Calculated properties

[LAK on r²SCAN geometries] a-In–Ga–Zn–O with cation ratio In:Ga:Zn = 3:1:1, Zn atom (bonded to 4 O; 3.93 Å from the defect) at an O vacancy (charge 0; the missing O was bonded to 2 In and 2 Zn; nearest metals Zn at 1.6 Å, Zn at 1.8 Å, In at 1.8 Å, In at 2.5 Å and Zn at 3.7 Å) (remark: such values missed their lab check; a learned potential made the glass): ⁶⁷Zn NMR quadrupolar coupling parameter C_Q = 18.9 MHz
[r²SCAN with semicore states] amorphous Ga-Zn oxide (Ga:Zn = 1:2), Zn atom (bonded to 4 O at 1.90 to 2.00 Å), defect-free, quenched sample 7 (remark: such values missed their lab check; a learned potential made the glass): ⁶⁷Zn NMR quadrupolar coupling parameter C_Q = 15.3 MHz